DFT results

[r2SCAN] MgO [Fm-3m], Ga on Mg's site next to Sc on Mg's site: (2+/0) charge transition level above the VBM = 4.32 eV, (0/-) charge transition level above the VBM = 5.68 eV
[HSE06] In₂MoO₄(TeO₃)₂ [P2₁/c], Mo on the Te site (Mo_Te), site 4e at 0.39 0.23 0.76: (2+/+) charge transition level above the VBM = 1.98 eV, (2+/+) charge transition level below the CBM = 1.94 eV, (+/0) charge transition level above the VBM = 2.67 eV, (+/0) charge transition level below the CBM = 1.25 eV, (0/-) charge transition level above the VBM = 2.99 eV, (0/-) charge transition level below the CBM = 0.93 eV
[HSE06] α-quartz SiO2 [P3221], C on O's site next to a vacancy of O (remark: the host may rearrange around C_O–v_O(+4); C_O–v_O(+4) may not be converged; C_O–v_O(+2) has rearranged away from the named sites; the host may rearrange around C_O–v_O(+2); a lower state of C_O–v_O(+2) may be missing; C_O–v_O(+2) may not be converged): (4+/2+) charge transition level above the VBM = 0.42 eV, (4+/2+) charge transition level below the CBM = 7.37 eV
[r2SCAN with HSE06 band edges] Sr₂TaN₃ [C2/c], H interstitial (Hᵢ): (+/-) charge transition level above the VBM = 2.25 eV, (+/-) charge transition level below the CBM = 1.26 eV
[HSE06] PbSb2O6-type CaSb2O6 [P-31m], N on O's site (remark: further charges may be stable): (0/-) charge transition level above the VBM = 3.06 eV, (0/-) charge transition level below the CBM = 1.72 eV
[HSE06] zinc-blende GaAs [F-43m], In on Ga's site next to a vacancy of Ga (remark: In_Ga–v_Ga can rearrange into a lower defect): (0/-) charge transition level above the VBM = 0.23 eV, (0/-) charge transition level below the CBM = 1.12 eV, (-/2-) charge transition level above the VBM = 0.44 eV, (-/2-) charge transition level below the CBM = 0.90 eV, (2-/3-) charge transition level above the VBM = 0.75 eV, (2-/3-) charge transition level below the CBM = 0.60 eV
[HSE06] ZnSnAsP [I2₁2₁2₁], H interstitial (Hᵢ) (remark: further charges may be stable): (+/-) charge transition level above the VBM = 1.08 eV, (+/-) charge transition level below the CBM = 0.06 eV
[r2SCAN+rVV10 with HSE06 band edges] Ag2Ga2Te3Se [C2], Fe on Ga's site: (0/-) charge transition level above the VBM = 0.71 eV, (0/-) charge transition level below the CBM = 0.55 eV